Simulation summary

crystal, functional, remark, result
TiPtSn(100)/BiOF(001) interface, r²SCAN+rVV10, -, W_sep 0.904 J m⁻²; shortest nearest-neighbor distance across the interface 1.99 Å; dipole-induced potential shift at the interface 0.514 eV
SrTiO₃(100)/MnSe(100) interface, r²SCAN+rVV10, -, W_sep 1.12 J m⁻²; shortest nearest-neighbor distance across the interface 2.27 Å; dipole-induced potential shift at the interface -3.36 eV
Im-3m Cs(110) on P21/m MoTe2(001), r²SCAN+rVV10, -, W_sep 0.773 J m⁻²; shortest nearest-neighbor distance across the interface 3.60 Å; contact potential difference Φ(Cs) − Φ(MoTe₂) -2.63 eV
"In(101)/PtSi(101) interface, coincidence cell 3", r²SCAN+rVV10, -, W_sep 1.94 J m⁻²; shortest nearest-neighbor distance across the interface 2.72 Å; contact potential difference Φ(In) − Φ(PtSi) -1.14 eV
"BaAg₂(011)/Cu(110) interface, coincidence cell 4", r²SCAN+rVV10, -, W_sep 1.92 J m⁻²; shortest nearest-neighbor distance across the interface 2.49 Å; contact potential difference Φ(BaAg₂) − Φ(Cu) -2.22 eV
Fm-3m TiN(100) on I-42d AgGaS2(101), r²SCAN+rVV10, this method failed a lab check: work of separation, W_sep 0.882 J m⁻²
hexagonal La(0001)/cubic CdS(110) interface, r²SCAN+rVV10, this method failed a lab check: work of separation, W_sep 2.11 J m⁻²
R-3m HgIn(01-12) on P6/mmm AlB2(10-11), r²SCAN+rVV10, -, W_sep 1.10 J m⁻²; shortest nearest-neighbor distance across the interface 2.45 Å; contact potential difference Φ(HgIn) − Φ(AlB₂) -0.452 eV
FeAs₂(010)/CsS(011) interface, r²SCAN+rVV10, -, W_sep 0.307 J m⁻²; shortest nearest-neighbor distance across the interface 3.56 Å; dipole-induced potential shift at the interface 2.15 eV
InBi(001)/YNi₂(100) interface, r²SCAN+rVV10, -, W_sep 2.19 J m⁻²; shortest nearest-neighbor distance across the interface 2.65 Å; contact potential difference Φ(InBi) − Φ(YNi₂) 1.67 eV
Li(111)/NbGe₂(0001) interface, r²SCAN+rVV10, -, W_sep 2.11 J m⁻²; shortest nearest-neighbor distance across the interface 2.48 Å; contact potential difference Φ(Li) − Φ(NbGe₂) -1.39 eV
NiSi₃P₄(102)/LiTa₃O₈(110) interface, r²SCAN+rVV10, -, W_sep 0.850 J m⁻²; shortest nearest-neighbor distance across the interface 1.68 Å; dipole-induced potential shift at the interface -0.312 eV
HfH₂(101)/ScPt₃(100) interface, r²SCAN+rVV10, -, W_sep 4.00 J m⁻²; shortest nearest-neighbor distance across the interface 2.50 Å; contact potential difference Φ(HfH₂) − Φ(ScPt₃) -1.49 eV
cubic ZrO₂(111)/SnSe(100) (Pnma) interface, r²SCAN+rVV10, -, W_sep 0.412 J m⁻²; shortest nearest-neighbor distance across the interface 2.91 Å; dipole-induced potential shift at the interface 0.149 eV
TiN(100)/Ag₂SO₄(001) interface, r²SCAN+rVV10, this method failed a lab check: work of separation, W_sep 1.18 J m⁻²
Pm-3m CsPbBr3(100) on C2/m Ga2O3(100), r²SCAN+rVV10, -, W_sep 0.482 J m⁻²; shortest nearest-neighbor distance across the interface 2.83 Å; dipole-induced potential shift at the interface -0.295 eV
BaBiO₃(001)/hexagonal MoTe₂(0001) interface, r²SCAN+rVV10, -, W_sep 0.271 J m⁻²; shortest nearest-neighbor distance across the interface 3.49 Å; dipole-induced potential shift at the interface -0.584 eV
KDyS₂(101̄4)/tetragonal BaTiO₃(210) interface, r²SCAN+rVV10, -, W_sep 1.42 J m⁻²; shortest nearest-neighbor distance across the interface 2.26 Å; dipole-induced potential shift at the interface 0.00894 eV
TiSi₂(010) (Cmcm)/AgLaOS(001) interface, r²SCAN+rVV10, this method failed a lab check: work of separation, W_sep 2.05 J m⁻²
ZrN(001) with a Ga(010) overlayer, r²SCAN+rVV10, -, W_sep 1.69 J m⁻²; work of adhesion (capped at twice the metal surface energy) 1.69 J m⁻²; contact angle (CA) 73.9 °; interfacial spacing d 2.46 Å
"hexagonal CdSe(101̄0)/tetragonal HfO₂(101) interface, coincidence cell 3", r²SCAN+rVV10, -, W_sep 0.510 J m⁻²; shortest nearest-neighbor distance across the interface 2.23 Å; dipole-induced potential shift at the interface 0.358 eV
Ti₂InN(0001)/KLuS₂(0001) interface, r²SCAN+rVV10, this method failed a lab check: work of separation, W_sep 0.367 J m⁻²
Im-3m Na(110) on Fd-3m Bi2Ru2O7(110), r²SCAN+rVV10, -, W_sep 1.75 J m⁻²; shortest nearest-neighbor distance across the interface 2.23 Å; contact potential difference Φ(Na) − Φ(Bi₂Ru₂O₇) -1.60 eV
Ccce AuSn4(010) on Fm-3m Al(100), r²SCAN+rVV10, -, W_sep 1.50 J m⁻²; shortest nearest-neighbor distance across the interface 2.62 Å; contact potential difference Φ(AuSn₄) − Φ(Al) -0.147 eV
Pd(100)/ZnAl₂S₄(100) interface, r²SCAN+rVV10, this method failed a lab check: work of separation, W_sep 2.16 J m⁻²
cubic HfO₂(110)/SrBiO₃(101̄) interface, r²SCAN+rVV10, -, W_sep 2.16 J m⁻²; shortest nearest-neighbor distance across the interface 2.04 Å; dipole-induced potential shift at the interface 0.338 eV
P-3m1 Ba3MgNb2O9(0001) on Pn-3m Cu2O(111), r²SCAN+rVV10, -, W_sep 1.35 J m⁻²; shortest nearest-neighbor distance across the interface 1.86 Å; dipole-induced potential shift at the interface -2.23 eV
"Au₂O₃(010)/YOF(0001) interface, coincidence cell 2", r²SCAN+rVV10, -, W_sep 0.796 J m⁻²; shortest nearest-neighbor distance across the interface 2.02 Å; dipole-induced potential shift at the interface 1.29 eV
Cm InGa3N4(010) [wurtzite (11-20)] on F-43m AlP(100), r²SCAN+rVV10, -, W_sep 2.20 J m⁻²; shortest nearest-neighbor distance across the interface 1.85 Å; dipole-induced potential shift at the interface -0.254 eV
"Au(110)/BaS₃(100) interface, coincidence cell 3", r²SCAN+rVV10, this method failed a lab check: work of separation, W_sep 0.952 J m⁻²
ZrSi₂(010)/Ca₃SiO(100) interface, r²SCAN+rVV10, this method failed a lab check: work of separation, W_sep 1.60 J m⁻²
Cs(100)/Pt(100) interface, r²SCAN+rVV10, -, W_sep 1.78 J m⁻²; shortest nearest-neighbor distance across the interface 3.05 Å; contact potential difference Φ(Cs) − Φ(Pt) -3.79 eV